Simulation summary

Q: What does r2SCAN+rVV10 with HSE06 band edges give for tetragonal PbTiO3(100) covered by hexagonal LiPd(10-10) (remark: this method failed a lab check: a barrier's change between two metals on one substrate)?
A: The n-type Schottky barrier is 0.38 eV and the p-type Schottky barrier is 2.48 eV.